Q: What does v2-sregTM give for Ga-site Sn in Ga2Ag2Ca in I4/mmm (1 in every 18 substituted)?
A: The density of states within about 0.4 eV of the Fermi energy is 0.485 states/eV per atom.

Task: estimate the HISS result for a neutral O interstitial in ZnPd3Pt3 in P63/m (supercell of 28 atoms).
Answer: density of states within about 0.4 eV of the Fermi energy 0.716 states/eV per atom

Q: What does DFT-r2SCAN give for Ti-site Sn (16-fold site) in Cu2Ti4O in Fd-3m (1 in every 16 substituted)?
A: The density of states within about 0.4 eV of the Fermi energy is 0.649 states/eV per atom, the spin polarisation of the electronic states near the Fermi level is -4.46 %, the total spin moment ms of the cell is 1.089 μB and the highest spin moment of any atom is 0.478 μB.

Q: What does DFT-HSE06 give for Mo6W in I4/mmm?
A: The density of states within about 0.4 eV of the Fermi energy is 0.435 states/eV per atom.